Calculated properties

| compound | symmetry | system | theory | remark | result |
|---|---|---|---|---|---|
| ordered In$_{0.375}$Al$_{0.625}$P | Cm, No. 8 | aluminum-site mercury (HgAl) (site 4 of 5), 1 in 10 | PBEsol | - | lattice constant a 26.27 Å; lattice constant b 3.988 Å; lattice constant c 6.858 Å; mean distance from the doped site to its 4 nearest neighbours 2.515 Å; change in volume per atom 1.018 % |
| magnesium cadmium zinc oxide MgCdZnO$_{3}$ | Cm, No. 8 | - | MACE-MPA-0 (machine-learned potential) | - | formation energy -1.80 eV per atom |
| calcium magnesium fluoride CaMg$_{3}$F$_{8}$ | Pm$\bar{3}$m, No. 221 | - | PW91 | doubtful: the cell and its end members may not have kept one structure | energy of mixing from CaF2 and MgF2 in the Fm-3m structure 36.97 meV/atom |
| Sr2CuO4 | - | (001) film, about 12 Å thick (on the ordered crystal's own axes), with Pb for the outermost Sr | LDA | - | work function 5.24 eV |
| nickel thallium selenide Ni$_{2}$TlSe$_{2}$ | I4/mmm, No. 139 | (101) face, 11.0 Å film | PBEsol | - | mean distance to the nearest neighbour 2.418 Å; distance between the film's outermost nuclei 10.35 Å; shortest distance between two atoms 2.214 Å |
| lanthanum lutetium fluoride LaLuF$_{6}$ | P2/m, No. 10 | lanthanum-site indium (InLa), 1 in 4 | PBE | doubtful: it includes the strain energy of another functional's geometry | substitution energy 6.77 eV |
| TaS2 | R-3m | sheet, 5 layers | PBE+D3(BJ) | - | cleavage energy 0.56 J/m² |
| BiSbSeTe$_{2}$ | R3m, No. 160 | sheet, 2 layers | PBE+D3(BJ) | - | cleavage energy 0.46 J/m² |
| Ga2AlP2As | Cm | (010) surface, 3.9 Å film | PBE | - | calculated smallest direct gap 2.032 eV |
| Nb | I4/mmm, No. 139 | substitutional zirconium (ZrNb), under +1.5% of biaxial strain in the (001) plane, 1 in 32 | PBEsol | doubtful | density of states within about 0.4 eV of the Fermi level 1.366 states/eV per atom |
| Rb2O | R-3m | - | r2SCAN | - | calculated band gap 0.43 eV |
| LiNbO3-type LiTaO$_{3}$ (11$\bar{2}$0) surface | - | 10.3 Å film | PBE0@PBE | - | ionization energy 8.41 eV |